Simulation summary

Within r2SCAN, an additional sodium atom in the amorphous Ni50Ta50 matrix (inserted into the largest voids, then relaxed, average over sites) (remark: a learned potential made the glass) is found to have a Bader effective charge of Na at the easiest hop's saddle, positive for electron loss of 0.70 e, a Bader atomic volume of Na at the saddle point of the lowest-barrier jump of 6.6 Å³, an atomic magnetic moment of Na at the saddle of the minimum-barrier hop of 0 μB and a distance between Na and the closest neighboring atom at the saddle point of the lowest-barrier jump of 2.41 Å.
Na substituting for Ti (Na_Ti) in TaTiN2 (I4_1/amd) (chemically ordered alloy) was studied in r2SCAN, where its partial charge on sodium from Bader analysis equals 0.82 e, its Na site moment, m(Na) equals 0 μB, its relaxation volume equals 1.9 Å³ and its d_min(Na-N) equals 2.23 Å.